Simulation summary

When HfTiFe4 (F-43m) (double counting: fixed, bands: r2scan, kelvin: 600) is calculated with r2SCAN+DMFT at 600 K with a fixed double counting, the proportion of states on the magnetic ions at the poorer edge of the DMFT band gap, defined as 0 if the gap is absent or set by a broad band is 0.00 %.

When monoclinic RePdP₂ (No. 10) is calculated with r2SCAN+rVV10, the crystal density is 10.02 g/cm^3, the E_compound − E_competing phases is 98 meV atom⁻¹, the atomisation energy per atom is 5.25 eV per atom and the total DOS at the Fermi energy is 0.36 per eV per atom.